First-principles data

Calculations on the Co_V defect in L10 VRh (1 in 16) with PBEsol+DMFT yield a maximum dynamically screened moment of a d shell in the paramagnetic state of 0.711 Bohr magnetons and a largest instantaneous d-shell moment m_inst of 1.959 Bohr magnetons.
With PBEsol+DMFT, we obtain for the Ti_V defect in L12 VPt3 (1 in 8) a maximum dynamically screened moment of a d shell in the paramagnetic state of 1.347 Bohr magnetons and a largest instantaneous d-shell moment m_inst of 2.201 Bohr magnetons.
Calculations on the Nb_V defect in Ta2VO6 [P42/mnm, tetragonal] (1 in 4) with PBEsol+DMFT (remark: not the ground state) yield a maximum dynamically screened moment of a d shell in the paramagnetic state of 2.892 Bohr magnetons and a largest instantaneous d-shell moment m_inst of 2.993 Bohr magnetons.
Calculations on the (10-10) face of CoPt2 [P-62m, hexagonal] (6.3 Å film) with PBEsol+DMFT yield a maximum dynamically screened moment of a d shell in the paramagnetic state of 1.857 Bohr magnetons and a largest instantaneous d-shell moment m_inst of 2.064 Bohr magnetons.
Calculations on ZrFe4SiGe [Cmmm, orthorhombic] with PBEsol+DMFT yield a maximum dynamically screened moment of a d shell in the paramagnetic state of 0.686 Bohr magnetons, a largest instantaneous d-shell moment m_inst of 1.871 Bohr magnetons and a quasiparticle mass enhancement factor m*/m_b of 1.882.
Calculations on Rh2PdAl3 [P4/mmm, tetragonal] with PBEsol+DMFT yield a maximum dynamically screened moment of a d shell in the paramagnetic state of 0.049 Bohr magnetons and a largest instantaneous d-shell moment m_inst of 1.112 Bohr magnetons.
With PBEsol+DMFT, we obtain for Fe3RhCo2 [P4/mmm] a maximum dynamically screened moment of a d shell in the paramagnetic state of 2.475 Bohr magnetons and a largest instantaneous d-shell moment m_inst of 2.731 Bohr magnetons.
Calculations on the neutral V_Ti defect in Mg2Ti3AlS8 [R-3m, rhombohedral] (28-atom cell) with PBEsol+DMFT yield a maximum dynamically screened moment of a d shell in the paramagnetic state of 0.426 Bohr magnetons and a largest instantaneous d-shell moment m_inst of 1.485 Bohr magnetons.